Computed values

Task: estimate the vdW-DF-C09 result for Cs1 Li2 Rb3 Sb2 in Pm.
Answer: effective mass of electrons 0.15 m_e

Task: estimate the r²SCAN result for Ta replacing Hf in As2 Cr1 Hf1 in P-3m1 (1 in 8).
Answer: substitution energy E_sub 1.35 eV

Task: estimate the r2SCAN+D3(BJ)-ATM result for a neutral vacant Se site (site 3 of 3) in Se6 Ti1 Zr2 in P-3m1 (36-atom cell, from the pure elements).
Answer: formation energy 3.79 eV

Q: What does HSE06 give for Co5 Hf4 Zr1 in P4/mmm (remark: doubtful)?
A: The magnetization M is 0.49 μ_B/atom.

Q: What does PBEsol give for SrAuAg2 in R3m?
A: The electronic DOS in a window of about ±0.2 eV centered on the Fermi energy is 0.336 states/eV per atom and the mean Fermi speed is 8.117 10⁵ m/s.

Q: What does r²SCAN give for Ag1 Cu1 F6 in R-3?
A: The bulk modulus B0 is 32 GPa.

Task: estimate the MACE-MPA-0 (machine-learned potential) result for the (010) O4 Sr2 Zr1 surface in Pbam (10.2 Å film).
Answer: surface energy per unit area 1.06 J/m2

Q: What does MS0 give for neutral interstitial H in Sb3 Sc4 Se1 in Cmmm (32-atom cell)?
A: The electronic DOS in a window of about ±0.4 eV centered on the Fermi energy is 0.275 states/eV per atom.

Q: What does PBEsol give for Y5Ir4In in P4/mmm (remark: doubtful)?
A: The electronic DOS in a window of about ±0.2 eV centered on the Fermi energy is 0.482 states/eV per atom.

Q: What does r²SCAN give for In substituting for Pd in Y3Pd2Al7 in R-3m (1 in 8)?
A: The electronic DOS in a window of about ±0.4 eV centered on the Fermi energy is 0.422 states/eV per atom.

Task: estimate the PBEsol result for Al1 As2 Zr6 in P-62m.
Answer: electronic DOS in a window of about ±0.2 eV centered on the Fermi energy 0.366 states/eV per atom, Voigt–Reuss–Hill shear modulus 66.81 GPa, modulus of elasticity (Hill average) 170.4 GPa, elastic stiffness coefficient c11 220.5 GPa, elastic stiffness coefficient c12 92.67 GPa and elastic stiffness coefficient c13 85.98 GPa

Q: What does r²SCAN give for Zn substituting for In in Ti3InN in Pm-3m (1 in 8)?
A: The a-axis lattice constant is 4.169 Å, the mean distance between the dopant and its 12 nearest neighbours is 2.900 Å and the change in cell volume per atom is -0.836 %.

As measured, ZrB2 (P6/mmm) has a = 3.169, c = 3.53 Å (hexagonal).
Q: What does r²SCAN give for AlB2-type ZrB2 in P6/mmm?
A: The a-axis lattice constant is 3.168 Å and the length of lattice vector c is 3.552 Å.

Q: What does PBEsol give for a neutral vacant Si site in Ca1 N1 Rh1 Si1 in P4/nmm (32-atom cell)?
A: The electronic DOS in a window of about ±0.4 eV centered on the Fermi energy is 0.229 states/eV per atom.

Q: What does r²SCAN give for F6 Sn1 Sr1 in Immm?
A: The mean atomic volume is 21.1 A^3/atom.

Task: estimate the rMS-RPBEl result for the (100) Br1 I1 Pb1 surface in Pnma (8.7 Å film).
Answer: ionization energy 5.82 eV

Task: estimate the PBEsol result for Ag5 Ga4 in I4/mmm.
Answer: mean atomic volume 16.9 A^3/atom

Q: What does HISS give for a neutral vacant Se site (site 1 of 4) in a sheet of Mo3 S2 Se4 (27-atom cell)?
A: The calculated maximum bandgap in the neighbourhood of the Fermi energy is 1.708 eV and the calculated electronic gap between occupied and empty levels is 1.708 eV.

Q: What does r2SCAN+rVV10 give for Br6 Ca2 Mn1 in C2/m (remark: doubtful)?
A: The effective mass of electrons is 1.79 m_e.

Q: What does HSE06 give for Ge1 Li2 Ra1 Te4 in I-42m?
A: The ΔHf is -0.99 eV atom⁻¹.

Q: What does PBEsol+DMFT give for a neutral Mn-on-Si antisite (5-fold site) in La1 Mn4 Si4 Y1 in P4/mmm (30-atom cell)?
A: The maximum PM-phase persistent d-shell moment is 2.227 μ_B and the maximum instantaneous local moment of a d shell is 2.793 μ_B.

Task: estimate the PBEsol result for the (010) Ga4 P3 Sb1 surface in Cm (7.9 Å film).
Answer: calculated band gap 0.96 eV

Task: estimate the r²SCAN result for a neutral vacant Ag site in Ag1 Ni1 Pd6 in P4/mmm (32-atom cell).
Answer: average nearest-neighbor outward relaxation at the defect site -0.052 Å and greatest distance moved by any host atom 0.074 Å

Task: estimate the rVV10 result for a sheet of TaNi2Te2 in Pnma (2 layers).
Answer: electronic DOS in a window of about ±0.2 eV centered on the Fermi energy 0.543 states/eV per atom

Task: estimate the HSE06 result for Cs2Li2SeS in P-1.
Answer: energy relative to the composition-weighted average of CsLiSe and CsLiS in their Cmcm forms 1.650 meV/atom

Task: estimate the PET-OMat-S (machine-learned potential) result for Ge substituting for Sb (next to 3 S and 3 Te) in Sb2S2Te in R3m (1 in 14) (remark: doubtful: it includes the strain energy of another functional's geometry).
Answer: substitution energy E_sub -0.25 eV

Q: What does r2SCAN+D4 give for Al replacing Zn (site 2 of 2) in Be2 Mg1 S5 Zn2 in R3m (1 in 6) (remark: doubtful: it includes the strain energy of another functional's geometry)?
A: The substitution energy E_sub is 1.48 eV.

Task: estimate the HSE06 result for the (111) Ru3 V1 surface in Pm-3m (10.8 Å film).
Answer: electronic DOS in a window of about ±0.2 eV centered on the Fermi energy 0.839 states/eV per atom

Task: estimate the rev-vdW-DF2 result for a (001) slab of Ag2 Ba3 Sn2 (about 8 Å thick (on the ordered crystal's own axes)).
Answer: electronic DOS in a window of about ±0.2 eV centered on the Fermi energy 0.904 states/eV per atom

Experiment gives Cu0.75Ni0.25 (alloy, Fm-3m) a band gap of 0 eV (metallic, no gap).
Q: What does PBEsol give for Cu3 Ni1 in Pmmn?
A: The calculated band gap is 0.00 eV.

Task: estimate the HSE06 result for C1 In1 Sc2 Y1 in P4/mmm.
Answer: bulk modulus B0 97 GPa

Task: estimate the r²SCAN result for the (010) Cs2 Se4 Sn2 Sr1 surface in C2/m (6.3 Å film) (remark: doubtful: the cells may differ in a second way, such as a distortion that only some of them made, so their differences needn't come from the stated change).
Answer: E_vac − E_CBM 2.47 eV